compound  symmetry  method  minimum optical phonon frequency ω_min at the Γ point (imaginary modes negative) [cm^-1]
CsNa5Bi2  P3m1, #156  GGA-PBEsol  25.16